Crystal & Space group & Case & Theory & Remark & me* [m_0] & measured \\
\hline
BrI & Cmcm & biaxially strained by -3% in the (001) plane, cell otherwise fixed & r2SCAN+D3(BJ) & - & 0.63 & - \\
Pb2Hg2SSe3 & P3m1 & - & GGA-PBEsol & - & 0.23 & - \\
Ba4N2HCl & R-3m & - & r²SCAN & - & 0.74 & - \\
Cd3Hg2Zn3S8 & P3m1 & uniaxial strain ∥ [0001]: -1.5% & r²SCAN & - & 0.14 & - \\
InGaMgO4 & R3m & +0.8% (0001) biaxial strain & r²SCAN & - & 0.27 & - \\
SrS3 & Aea2 & +1.2% biaxial strain in the (001) plane & DFT-LDA & - & 0.63 & - \\
C10H20MgO12 & P-1 & - & HSE06+D3(BJ) & - & 2.04 & - \\
La2PbI2 & R-3m & -1% (001) biaxial strain & r2SCAN+rVV10 & doubtful & 0.33 & - \\
BaSrTl4S4 & P2/m & - & r2SCAN+rVV10 & doubtful & 0.50 & - \\
In2PbZrO6 & R3 & - & mBJ & - & 1.25 & - \\
C9H5N & P-1 & at 1 GPa & r2SCAN+D3(BJ) & doubtful & 2.38 & - \\
Be2Zn2STe3 & Pmm2 & at 0.5 GPa & GGA-PBEsol & - & 0.33 & - \\
C4H6O2 & P2_1/c & - & r2SCAN+D3(BJ) & doubtful & 7.85 & - \\
Rh2O3(II)-type indium(III) oxide & - & sheared by +3.6% between the [001] and [010] axes & r²SCAN & - & 0.17 & unstrained In2O3 (cubic, Ia-3): electron mass = 0.3 m_e \\
Rb2K2Ag2AsP & P1 & ordered, space group P1, 67% unlike pairs & r²SCAN & - & 0.41 & - \\
double perovskite Cs2NaScCl6 & Fm-3m & - & PBEsol+SOC & doubtful & 2.53 & - \\
OsF2I2 & Cmmm & - & r2SCAN+rVV10 & doubtful & 1.94 & - \\
Pb2I3Br & P-3m1 & - & MN12-SX & - & 0.61 & - \\
C7H4NiO2S7 & C2/c & at 2 GPa & TASK & - & 3.91 & - \\
Cu2SiSe2S & Cmc2_1 & - & r2SCAN+rVV10 & - & 0.18 & - \\
ZrTeSe4 & C2/m & +3% (100) biaxial strain & rev-vdW-DF2 & doubtful: the gap is so narrow that the bands may be inverted & 0.10 & - \\
yttrium tantalate & Cmc2_1 & +3% uniaxial deformation along [001], cell otherwise fixed & GGA-PBEsol & - & 1.61 & - \\
Au2SiSe3 & Cmc21 & on the lattice of Ag2SiSe3 & EV93 & - & 0.50 & - \\
K2PbF2I4 & I4/mmm & - & HSE & - & 0.41 & - \\
C28H10F8Se4 & P2_1/c & - & rVV10 & doubtful & 3.88 & - \\
CdPb2SnS4 & C2/m & - & r²SCAN & - & 0.27 & - \\
SbTlF6 & R-3 & - & revTPSS & - & 1.03 & - \\
C6H2B2Cl2O4 & P-1 & at 2 GPa & DFT-LDA & - & 1.58 & - \\
SrPbCl6 & R-3m & - & DFT-LDA & - & 0.30 & - \\
SrCaMgPAs & Cmc2_1 & biaxially strained by +3.6% in the (100) plane, cell otherwise fixed & PBEsol+D3(BJ) & - & 0.15 & - \\
C12H36Cl12O6S6Tc3 & P-1 & at 3 GPa & HSE & doubtful & 4.54 & - \\
ZrGa2F8 & C2/m & on the lattice of TiGa2F8 & HSE & doubtful & 7.71 & - \\